| crystal | space group | method | V/N [Å^3/atom] |
|---|---|---|---|
| Al5GaN6 | P3m1 | DFT (r2SCAN) | 10.6 |